Computed values

crystal	space group	system	theory	remark	result
(0001)-oriented trigonal CoNi<sub>2</sub> surface	P-3m1	t<sub>film</sub> = 6.0 Å	vdW-DF	-	density of electronic states g(E) within roughly 0.2 eV on either side of the Fermi level 1.377 states/eV per atom; spin polarization near E<sub>F</sub> -79.25 %; maximum local spin moment 1.744 μB
(100)-oriented orthorhombic Al<sub>2</sub>Ca<sub>3</sub>GaSb surface	Imm2	t<sub>film</sub> = 6.5 Å	DFT-LDA	-	density of electronic states g(E) within roughly 0.2 eV on either side of the Fermi level 0.444 states/eV per atom
La3Sn7	Cmmm	(100) surface, 6.8 Å film	r2SCAN meta-GGA	-	density of electronic states g(E) within roughly 0.2 eV on either side of the Fermi level 0.562 states/eV per atom
ScB12	Fm-3m	(001) surface, 3.7 Å film	PW91	-	density of electronic states g(E) within roughly 0.2 eV on either side of the Fermi level 0.398 states/eV per atom
(101)-oriented tetragonal NiRu surface	P4/mmm	t<sub>film</sub> = 10.5 Å	r2SCAN+rVV10	-	density of electronic states g(E) within roughly 0.2 eV on either side of the Fermi level 1.310 states/eV per atom
O<sub>5</sub>Ti<sub>3</sub>	-	(001)-oriented film, ~10 Å thick, outermost Ti replaced by W	DFT-LDA	-	density of electronic states g(E) within roughly 0.2 eV on either side of the Fermi level 0.486 states/eV per atom
rhombohedral AlGaMnSe<sub>4</sub>	R3m	-	vdW-DF-C09	-	density of electronic states g(E) within roughly 0.2 eV on either side of the Fermi level 0.237 states/eV per atom; spin polarization near E<sub>F</sub> 19.37 %; maximum local spin moment 4.301 μB
(100)-oriented C49 Si<sub>2</sub>Ti surface	Cmcm	t<sub>film</sub> = 8.9 Å	WC	-	density of electronic states g(E) within roughly 0.2 eV on either side of the Fermi level 0.579 states/eV per atom
(010)-oriented orthorhombic Al<sub>4</sub>TaTi surface	Amm2	t<sub>film</sub> = 3.9 Å	DFT (PBEsol)	-	density of electronic states g(E) within roughly 0.2 eV on either side of the Fermi level 0.694 states/eV per atom
hexagonal AgNi	P-6m2	-	DFT (PBEsol)	doubtful	density of electronic states g(E) within roughly 0.2 eV on either side of the Fermi level 1.137 states/eV per atom; average electron speed at the Fermi level 2.701 10⁵ m/s; maximum local spin moment 0.286 μB
(100)-oriented tetragonal AgInSe<sub>2</sub> surface	P4/nmm	t<sub>film</sub> = 3.9 Å	r2SCAN meta-GGA	-	density of electronic states g(E) within roughly 0.2 eV on either side of the Fermi level 0.183 states/eV per atom
orthorhombic IrO<sub>4</sub>Ti	Cmmm	-	revPBE	-	density of electronic states g(E) within roughly 0.2 eV on either side of the Fermi level 0.365 states/eV per atom
Ta	-	(110)-oriented film, ~14 Å thick, outermost Ta replaced by Mo	DFT (PBEsol)	-	density of electronic states g(E) within roughly 0.2 eV on either side of the Fermi level 1.177 states/eV per atom
(100)-oriented orthorhombic La<sub>3</sub>Sc surface	Imm2	t<sub>film</sub> = 3.6 Å	AM05	-	density of electronic states g(E) within roughly 0.2 eV on either side of the Fermi level 2.672 states/eV per atom
(001)-oriented tetragonal HfN<sub>3</sub>Zr<sub>2</sub> surface	I4/mmm	t<sub>film</sub> = 13.6 Å	DFT (PBEsol)	-	density of electronic states g(E) within roughly 0.2 eV on either side of the Fermi level 0.320 states/eV per atom
(101)-oriented ThCr2Si2-type As<sub>2</sub>BaRh<sub>2</sub> surface	-	t<sub>film</sub> = 11.5 Å	DFT (PBE)	-	density of electronic states g(E) within roughly 0.2 eV on either side of the Fermi level 0.508 states/eV per atom
(10-10)-oriented hexagonal AgLi surface	P6<sub>3</sub>/mmc	t<sub>film</sub> = 7.6 Å	DFT (PBEsol)	-	density of electronic states g(E) within roughly 0.2 eV on either side of the Fermi level 0.313 states/eV per atom
(001)-oriented alpha-MoSi<sub>2</sub> surface	I4/mmm	t<sub>film</sub> = 11.7 Å	DFT (PBEsol)	-	density of electronic states g(E) within roughly 0.2 eV on either side of the Fermi level 0.339 states/eV per atom
(0001)-oriented Ru surface	-	t<sub>film</sub> = 10.7 Å	RPBE	-	density of electronic states g(E) within roughly 0.2 eV on either side of the Fermi level 1.222 states/eV per atom
(110)-oriented L10 InMg surface	-	t<sub>film</sub> = 13.9 Å	DFT (PBEsol)	-	density of electronic states g(E) within roughly 0.2 eV on either side of the Fermi level 0.484 states/eV per atom
(100)-oriented monoclinic Ge<sub>2</sub>MoSi<sub>2</sub>W surface	C2/m	t<sub>film</sub> = 8.0 Å	DFT (PBEsol)	-	density of electronic states g(E) within roughly 0.2 eV on either side of the Fermi level 0.649 states/eV per atom
monoclinic InPb	C2/m	-	WC	-	density of electronic states g(E) within roughly 0.2 eV on either side of the Fermi level 0.437 states/eV per atom; average electron speed at the Fermi level 12.24 10⁵ m/s
(11-20)-oriented rhombohedral PbTl surface	R-3m	t<sub>film</sub> = 6.9 Å	DFT-LDA	-	density of electronic states g(E) within roughly 0.2 eV on either side of the Fermi level 0.542 states/eV per atom
AgAl<sub>3</sub>	-	(100)-oriented film, ~10 Å thick ({111} of the parent cubic lattice), outermost Al replaced by Mg	DFT-LDA	doubtful	density of electronic states g(E) within roughly 0.2 eV on either side of the Fermi level 0.343 states/eV per atom
CuSi2P3	P3m1	-	DFT (PBE)	-	density of electronic states g(E) within roughly 0.2 eV on either side of the Fermi level 0.345 states/eV per atom
(010)-oriented orthorhombic Mo<sub>2</sub>NbW surface	Cmmm	t<sub>film</sub> = 4.5 Å	DFT (PBE)	-	density of electronic states g(E) within roughly 0.2 eV on either side of the Fermi level 0.922 states/eV per atom
CoFe	Cmmm	(100) surface, 6.9 Å film	DFT (PBEsol)	-	density of electronic states g(E) within roughly 0.2 eV on either side of the Fermi level 1.017 states/eV per atom; spin polarization near E<sub>F</sub> -80.34 %; maximum local spin moment 2.913 μB
(100)-oriented tetragonal Ba<sub>4</sub>BiSb surface	I4mm	t<sub>film</sub> = 5.3 Å	DFT (PBE)	doubtful	density of electronic states g(E) within roughly 0.2 eV on either side of the Fermi level 1.128 states/eV per atom
(010)-oriented monoclinic PdSi<sub>2</sub>Ti surface	P2<sub>1</sub>/m	t<sub>film</sub> = 7.0 Å	DFT (PBEsol)	-	density of electronic states g(E) within roughly 0.2 eV on either side of the Fermi level 0.615 states/eV per atom
(10-11)-oriented rhombohedral Ni<sub>4</sub>Pd surface	R-3m	t<sub>film</sub> = 6.7 Å	DFT (PBE)	-	density of electronic states g(E) within roughly 0.2 eV on either side of the Fermi level 1.674 states/eV per atom; spin polarization near E<sub>F</sub> -76.54 %; maximum local spin moment 0.857 μB
(001)-oriented cubic Pb surface	Fm-3m	t<sub>film</sub> = 12.3 Å	WC	doubtful: the k-mesh, or the interpolation on it, may be too coarse	density of electronic states g(E) within roughly 0.2 eV on either side of the Fermi level 0.617 states/eV per atom
PdZn	-	(101)-oriented film, ~9 Å thick, outermost Zn replaced by Mg	r2SCAN meta-GGA	-	density of electronic states g(E) within roughly 0.2 eV on either side of the Fermi level 0.306 states/eV per atom